Crystal  Case  Functional  Remark  Result
MoO(CH3)Cl3 on the (111) surface of molybdenum  -  r2SCAN+rVV10//rev-vdW-DF2  the same calculation in rev-vdW-DF2 missed its lab check; some starts fell apart, so it may be short-lived  formation energy relative to Mo(s), CH4(g), HCl(g), H2O(g) and H2(g) -6.65 eV
CHOH adsorbed on the (0001) face of ruthenium with an existing adlayer of 1.9 EtCp/nm²  periodic surface cell of 1.59 square nanometres  optB88-vdW//rev-vdW-DF2  the same calculation in rev-vdW-DF2 missed its lab check on clean surfaces; an adsorbed state may be short-lived  formation energy relative to CH4(g), H2O(g) and H2(g) 1.26 eV
a 6-atom Mo cluster on α-cristobalite SiO2(101) with 4.9 Cl per nm²  lowest heaped or upright form  r2SCAN+rVV10  -  minimum Mo-Mo interatomic distance in the cluster 2.19 Å; nearest-neighbour distance to surface Cl 2.57 Å; overall charge state of the cluster from Bader charge analysis 0.15 e; net Hirshfeld spin moment of the cluster 0.0 Bohr magnetons; E_adh, frozen free-cluster reference (positive = bound) 1.64 eV
hydroxylated monoclinic ZrO2(-111) facet bearing 4.5 bridging OH groups per square nanometer  reaction Ru(tmm)(CO)3 → Ru(tmm)(CO)2* + CO (Ru(tmm)(CO)3 = tricarbonyl(trimethylenemethane)ruthenium) at a full inhibitor layer of trimethoxy(propyl)silane (bound by Si(nPr)(OMe)3 + H* → SiC5H13O2* + CH4O; 2.3 per nm²), less one molecule per cell,, at a gas pressure of 10 Pa, in a 1.33 nm² simulation cell  transition-state theory on optB88-vdW//r2SCAN+rVV10  not checked against measurements; with estimated vibrations  log10 of the site-normalised net rate (s⁻¹) at 150 °C, parallel reactions not considered -10.4; log10 of the site-normalised net rate (s⁻¹) at 250 °C, parallel reactions not considered -7.2; log10 of the site-normalised net rate (s⁻¹) at 350 °C, parallel reactions not considered -6.1
gas-phase abstraction TiCpCl3 + SiH3 → TiCpCl2 + SiH3Cl  -  r2SCAN-D4//ωB97X-D3(BJ)  the same calculation in ωB97M-V missed its lab check on transition metals' reaction enthalpies  enthalpy change of the reaction at 298 K -71.7 kJ/mol
reaction CH3C(CH2)CH2* → tmm* + H* on Mo/N-terminated β-Mo2N(001)  tmm: trimethylenemethane  rev-vdW-DF2  not checked against measurements; the program warned about an electronic state  reaction energy for separately adsorbed reactants and products -0.58 eV
substitutional Si_Hf defect at the (100) 180° domain wall of Pca2_1 HfO2  tetragonal mode preserved across the wall, polar layers in registry, charge state 0, defect at (0, 0, 0) in the nonpolar parent cell, one defect per 51 Å² of wall, wall motion with O remaining inside its cation tetrahedron  r2SCAN+rVV10  not checked against measurements; depends on the cell's width  DW migration barrier, defect-free, same wall area 0.308 eV
bare a-InGaZnO4 surface  surface Ga atom (bonded to 3 O, and to C of the adsorbate; 1.8 Å below the adsorbate-free surface's top heavy atom) beside intact adsorbed CO, adsorption density 0.86 nm⁻²  HSE06 ΔSCF on r2SCAN+rVV10 geometries  its lab check passed, but had no case like this; one small patch, and a learned potential made the glass; its calibration, in a metal, may not carry over; a bond of the surface opens  gallium 2p3/2 ionisation energy referred to the adsorbate-free surface's vacuum level after calibration against a single measured line 1122.96 eV
Al0.67Sc0.33N (wurtzite), B content 8.33% of cation sites  (0001)-oriented film at -3% biaxial strain, single Al28Sc16B4N48 special quasirandom structure  GGA-PBEsol  the same calculation in r2SCAN+rVV10 missed its lab check  εxx^∞ (x ⊥ c) 5.58; ε∞ (E ∥ c) 5.81
Gd/Ta co-substituted HfO2 (monoclinic, P21/c) with cation fractions of 12.5% and 12.5%, respectively  unstressed, disorder represented by a single Hf24Gd4Ta4O64 quasirandom cell  DFT-LDA  not checked against measurements; 4f levels left out  calculated E_gap (counting any defect levels) 3.4 eV
Cl-terminated m-HfO2(-111) (9.2 Cl nm⁻²)  reaction Hf* + 4 Cl* + 3 HI(g) → Hf vacancy + HfClI3(g) + 3 HCl(g) at a top Hf atom (originally bonded to 4 O and 3 Cl), in-plane supercell area: 1.31 nm2  r2SCAN+rVV10  this method missed its lab check on which materials etch; includes the strain of a crowded layer; may include a rearrangement of the surface  energy of the overall reaction per atom removed 1.92 eV
Ga grain boundary diffusion along the Σ9 (221)[1-10] symmetric tilt boundary in fcc Au  -  GGA-PBEsol  the same calculation in r2SCAN missed its lab check  energy of substitutional Ga above the most favourable Ga configuration there 0.00 eV; relative stability of the Ga_Au–V_Au pair (energy above the most stable Ga state there) 0.52 eV; relative energy of the Ga interstitial or interstitialcy, referenced to the most stable Ga state there 0.22 eV